DFT results

1. double perovskite Bi2FeCrO6: r²SCAN+U compression modulus 125 GPa
2. tetragonal ordered Hf0.25Ti0.75Pd3 (P4/mmm, #123): DFT-r2SCAN shortest Ti–Pd bond length 2.74 angstrom, Pd–Pd nearest-neighbor distance 2.75 angstrom, shortest Hf–Pd bond length 2.77 angstrom
3. rhombohedral Cs2LaMg3F12 (R-3m, #166): DFT-HSE06 computed bandgap energy 0.00 eV
4. tetragonal Ca2Pd3PtGa4 (P-4m2, #115): DFT-r2SCAN interband contribution to ε2 at 0.5 eV 114, interband contribution to ε2 at 0.75 eV 55, interband contribution to ε2 at 1 eV 37, interband contribution to ε2 at 1.25 eV 28, interband contribution to ε2 at 1.5 eV 23, interband contribution to ε2 at 2 eV 12
5. Ba3(BO3)2 (C2/m): DFT-r2SCAN computed smallest direct band-gap energy Eg,dir 3.51 eV
6. Cu3MnV4O14 (P1): r²SCAN+U C45 -10.3 GPa, C46 2.1 GPa, C56 2.9 GPa
7. orthorhombic NiIrPt2 (Cmmm, #65): DFT-r2SCAN DOS(EF) (with SOC) 0.78 per eV per atom, cohesive energy per atom with spin-orbit coupling (SOC) 5.36 eV per atom
8. monoclinic YSc2Au6 (C2/m, #12): DFT-r2SCAN interband contribution to ε2 at 0.5 eV 67, interband contribution to ε2 at 0.75 eV 40, interband contribution to ε2 at 1 eV 25, interband contribution to ε2 at 1.25 eV 22, interband contribution to ε2 at 1.5 eV 18, interband contribution to ε2 at 2 eV 17